Au3TlGe (Amm2) was studied in DFT (r2SCAN), where its volume equals 22.4 Å³ per atom.
cubic OsTaSb (F-43m) was studied in DFT (r2SCAN), where its volume equals 19.8 Å³ per atom.
Within r²SCAN+rVV10, cubic Ba4Sb3 (I-43d) is found to have a volume of 40.7 Å³ per atom.
orthorhombic CuKS2 (Cmcm) was studied in DFT (r2SCAN), where its volume equals 29.2 Å³ per atom.
trigonal ordered K0.5Na0.5LiCO3 (P-3) was studied in r²SCAN+rVV10, where its volume equals 12.1 Å³ per atom.
Within r²SCAN+rVV10, monoclinic Bi7PdNa8Sb2 (Pm) is found to have a volume of 26.8 Å³ per atom.
K4NbSe4F (P-43m) was studied in DFT (r2SCAN), where its volume equals 32.9 Å³ per atom.
rhombohedral SnSrH6 (R-3m) was studied in DFT (r2SCAN), where its volume equals 11.7 Å³ per atom.